crystal & symmetry & case & functional & remark & result \\
\hline
Mn$_4$TiV$_5$ & P4/mmm & - & HSEsol & - & mean density of states in a window of roughly ±0.2 eV centred on E$_F$ 0.360 states/eV per atom \\
BaInPd & C2/m & - & hybrid DFT (HSE06) & - & mean density of states in a window of roughly ±0.2 eV centred on E$_F$ 0.556 states/eV per atom \\
(010)-oriented CoHf$_2$Sn surface & P2$_1$/m & 7.2 Å thick film & HSEsol+SOC & - & mean density of states in a window of roughly ±0.2 eV centred on E$_F$ 0.447 states/eV per atom \\
Mo$_5$Ta$_4$ & I4/mmm & - & MS0 & - & mean density of states in a window of roughly ±0.2 eV centred on E$_F$ 0.591 states/eV per atom \\
(001)-oriented InPdSr surface & Pnma & 4.2 Å thick film & hybrid DFT (HSE06) & doubtful & mean density of states in a window of roughly ±0.2 eV centred on E$_F$ 0.581 states/eV per atom \\
(010)-oriented Mo$_3$Ti$_4$ surface & Cm & 7.9 Å thick film & hybrid DFT (HSE06) & - & mean density of states in a window of roughly ±0.2 eV centred on E$_F$ 0.696 states/eV per atom \\
platinum monoboride (PtB) & P$\bar{3}$m1 & - & r2SCAN+SOC & - & mean density of states in a window of roughly ±0.2 eV centred on E$_F$ 0.085 states/eV per atom \\
(110)-oriented GeRhY surface & Pnma & 5.4 Å thick film & r2SCAN+SOC & - & mean density of states in a window of roughly ±0.2 eV centred on E$_F$ 0.581 states/eV per atom \\
Fe4Pd4Ni5 & - & (100) film, about 9 Å thick (on the ordered crystal's own axes) & hybrid DFT (HSE06) & doubtful: the cells may be in different spin or electronic states, so their differences needn't come from the stated change & mean density of states in a window of roughly ±0.2 eV centred on E$_F$ 0.221 states/eV per atom; spin polarisation near the Fermi level -35.96 % \\
(110)-oriented CrV surface & Imma & 9.4 Å thick film & DFT-PBEsol & - & mean density of states in a window of roughly ±0.2 eV centred on E$_F$ 1.040 states/eV per atom \\
CoAuIn & P3m1 & (11-20) surface, 6.7 Å film & HSEsol & - & mean density of states in a window of roughly ±0.2 eV centred on E$_F$ 0.277 states/eV per atom; spin polarisation near the Fermi level -5.44 %; maximum atom-resolved spin moment 1.994 μ_B \\
(100)-oriented Mg$_5$Sc$_3$ surface & I4/mmm & 12.6 Å thick film & DFT (LDA) & - & mean density of states in a window of roughly ±0.2 eV centred on E$_F$ 1.163 states/eV per atom \\
(100)-oriented Pd$_4$Te surface & Fdd2 & 9.6 Å thick film & mBEEF & - & mean density of states in a window of roughly ±0.2 eV centred on E$_F$ 0.708 states/eV per atom \\
Co2AsTe2 & P63/mmc & sheet, 4 layers & vdW-DF3-opt2 & - & mean density of states in a window of roughly ±0.2 eV centred on E$_F$ 0.538 states/eV per atom \\
(111)-oriented fcc neptunium dihydride surface & - & 5.9 Å thick film & DFT-PBEsol & not the ground state & mean density of states in a window of roughly ±0.2 eV centred on E$_F$ 1.555 states/eV per atom; spin polarisation near the Fermi level 92.91 %; maximum atom-resolved spin moment 3.000 μ_B \\
TaNb2Mn3 & P4/mmm & - & DFT-PBEsol & - & mean density of states in a window of roughly ±0.2 eV centred on E$_F$ 0.334 states/eV per atom; isotropic shear modulus μ (Hill approximation) 103.7 GPa; VRH Young's modulus 272.8 GPa; single-crystal elastic constant C11 474.0 GPa; single-crystal elastic constant C12 128.9 GPa; single-crystal elastic constant C13 133.3 GPa \\
Ag$_2$V$_3$ & I4/mmm & - & BEEF-vdW & - & mean density of states in a window of roughly ±0.2 eV centred on E$_F$ 0.811 states/eV per atom \\
AuNb & P4/mmm & - & rev-vdW-DF2 & - & mean density of states in a window of roughly ±0.2 eV centred on E$_F$ 0.876 states/eV per atom; avg. Fermi velocity v$_F$ 5.384 10⁵ m/s \\
Co$_2$Ni$_7$ & - & slab model of the (11$\bar{2}$0) surface, ~8 Å thick ({211} of the parent cubic lattice), outermost Ni replaced by Al & DFT (r2SCAN) & - & mean density of states in a window of roughly ±0.2 eV centred on E$_F$ 0.873 states/eV per atom; spin polarisation near the Fermi level -67.55 %; maximum atom-resolved spin moment 1.991 μ_B \\
(110)-oriented AgScYZn surface & F$\bar{4}$3m & 9.8 Å thick film & TASK & - & mean density of states in a window of roughly ±0.2 eV centred on E$_F$ 0.503 states/eV per atom \\
Mo$_2$Ta & P4/mmm & - & HISS & - & mean density of states in a window of roughly ±0.2 eV centred on E$_F$ 0.382 states/eV per atom \\
(110)-oriented Al$_5$CuIrNi$_3$ surface & P4mm & 4.1 Å thick film & DFT (r2SCAN) & - & mean density of states in a window of roughly ±0.2 eV centred on E$_F$ 0.541 states/eV per atom \\
CaZn & Pm$\bar{3}$m & - & DFT-PBEsol & - & mean density of states in a window of roughly ±0.2 eV centred on E$_F$ 0.662 states/eV per atom; avg. Fermi velocity v$_F$ 6.169 10⁵ m/s \\
(010)-oriented BBrCl$_4$Sc$_4$ surface & C2/m & 7.1 Å thick film & DFT (r2SCAN) & - & mean density of states in a window of roughly ±0.2 eV centred on E$_F$ 0.565 states/eV per atom \\
TiNi2Sn & Fm-3m & (110) surface, 6.4 Å film & HSE12s+SOC & - & mean density of states in a window of roughly ±0.2 eV centred on E$_F$ 0.569 states/eV per atom \\
(10$\bar{1}$0)-oriented Al$_6$FeGe$_2$ surface & P$\bar{6}$2m & 5.8 Å thick film & DFT-PBEsol & - & mean density of states in a window of roughly ±0.2 eV centred on E$_F$ 0.420 states/eV per atom \\
Cu2In & Cmcm & - & DFT (r2SCAN) & - & mean density of states in a window of roughly ±0.2 eV centred on E$_F$ 0.272 states/eV per atom \\
(100)-oriented AgBaMg$_2$Si surface & I4mm & 9.1 Å thick film & HSEsol & - & mean density of states in a window of roughly ±0.2 eV centred on E$_F$ 0.387 states/eV per atom \\
(010)-oriented GaNi$_2$Y$_2$ surface & Immm & 10.6 Å thick film & DFT (r2SCAN) & - & mean density of states in a window of roughly ±0.2 eV centred on E$_F$ 0.797 states/eV per atom \\
LaPt$_3$Sb & I4mm & - & HSE12s & - & mean density of states in a window of roughly ±0.2 eV centred on E$_F$ 0.448 states/eV per atom \\
(110)-oriented BaPt$_2$Sb$_2$ surface & C2/m & 14.3 Å thick film & DFT (LDA) & - & mean density of states in a window of roughly ±0.2 eV centred on E$_F$ 0.486 states/eV per atom \\
(100)-oriented GeHfV surface & P4/nmm & 11.0 Å thick film & hybrid DFT (HSE06) & - & mean density of states in a window of roughly ±0.2 eV centred on E$_F$ 0.454 states/eV per atom \\